With PET-OMat-S (machine-learned potential), we obtain for B6As5Sb (space group Pm) (-3% biaxial strain in the (100) plane) a volume of 14 Å^3/atom.
With r2SCANh, we obtain for CrRbS2 (space group C2/c) a magnetization M of 0.0 μB/atom.
Calculations on copper germanium sulfide (space group Imm2) with r2SCAN yield a volume of 18 Å^3/atom.
Calculations on Cr2Y2C3 (space group C2/m) (+1% biaxial strain in the (001) plane) with MS-B86bl yield a N(E) within ~0.2 eV of EF of 0.654 states/eV per atom, an elastic strain energy of 2.184 meV atom⁻¹ and a ⟨σ∥⟩ (tension positive) of 2.514 GPa.
With r2SCAN+rVV10, we obtain for Sn3SSe3Te2 (space group P3m1) a theoretical band gap of 0.0 eV.
With B1WC, we obtain for SnAs4Se7 (space group P-3m1) (+2.4% uniaxial strain along [11-20], other dimensions held) a theoretical direct band gap of 0.800 eV.
With WC, we obtain for TaYN2O (space group P4mm) (at 10 GPa) a mh* (harmonic average over directions) of 0.397 m_e.
Calculations on Ni8Pt2Co (space group C2/m) (+1% biaxial strain in the (010) plane, other dimensions held) with HISS yield a N(E) within ~0.4 eV of EF of 0.274 states/eV per atom, a spin polarisation near the Fermi level of -24.56 % and a maximum spin magnetic moment on a single atom of 2.391 Bohr magnetons.
Calculations on ZrSeS (space group P-4m2) with SevenNet-l3i5 (machine-learned potential) yield a volume of 25 Å^3/atom.
Calculations on La3Au2 (space group I4/mmm) with r2SCAN yield a unit-cell parameter a of 3.816 Å, a cell length c of 19.75 Å, a ρ of 9.358 g/cm3, a mean NN distance of 3.225 Å and a minimum pair distance r_min around Au sites of 3.206 Å.
With PET-MAD-S 1.6 (machine-learned potential), we obtain for Zr2Hf2N3 (space group R3m) (-0.8% uniaxial strain along [0001]) an elastic strain energy of 0.838 meV atom⁻¹ and a stress along the uniaxial loading direction (positive for tension) of -2.426 GPa.
Calculations on Sc2STe2 (space group R-3m) with r2SCAN+rVV10 yield a volume of 26 Å^3/atom.